Computed values

1. rock-salt TaC: r2SCAN+rVV10 magnetization M 0.00 μB per atom
2. LiPd4H3 (I-4m2): PBEsol magnetization M 0.00 μB per atom
3. Pt3CdGa2 (P6/mmm): r2SCAN magnetization M 0.00 μB per atom
4. InSb3Te2 (P-3m1): r2SCAN+rVV10 magnetization M 0.00 μB per atom
5. Na2TiMoO6 (R-3): HSE06 magnetization M 0.00 μB per atom
6. MgPt2Ga2Ge (P-4m2): r2SCAN magnetization M 0.00 μB per atom
7. CaCH (C2/m): r2SCAN+rVV10 magnetization M 0.00 μB per atom
8. YBi2Te (Cmcm): rev-vdW-DF2 magnetization M 0.00 μB per atom
9. ScBeB (P63/mmc): r2SCAN magnetization M 0.00 μB per atom
10. TlP2ON3 (Ima2): r2SCAN magnetization M 0.00 μB per atom
11. Ag2TaVO6 (Pmc21): r2SCAN magnetization M 0.00 μB per atom
12. Cs2PbCl6 (Fm-3m): r2SCAN+rVV10 magnetization M 0.00 μB per atom
13. Li2HgPd2O4 (C2/m): r2SCAN magnetization M 0.00 μB per atom
14. AgSbS2 (Fdd2): r2SCAN+rVV10 magnetization M 0.00 μB per atom
15. CaBeBr4 (Cmcm): rev-vdW-DF2 magnetization M 0.00 μB per atom
16. Nb6PtAl (Pm-3): r2SCAN (remark: the magnetic order is undecided) magnetization M 0.10 μB per atom
17. In3SeS2 (Cm): r2SCAN+rVV10 magnetization M 0.00 μB per atom
18. Li9Al3B16 (R-3m): r2SCAN magnetization M 0.00 μB per atom
19. CsPdBr3 (C2/m): r2SCAN+rVV10 magnetization M 0.00 μB per atom
20. L12 YPt3: BEEF-vdW magnetization M 0.00 μB per atom
21. PbSi2O5 (C2): r2SCAN magnetization M 0.00 μB per atom
22. RbIn4IBr4 (P4): r2SCAN+rVV10 magnetization M 0.00 μB per atom
23. Sc2PCl2 (P-3m1): r2SCAN+rVV10 magnetization M 0.00 μB per atom
24. Nb5Ga13 (Cmmm): r2SCAN magnetization M 0.00 μB per atom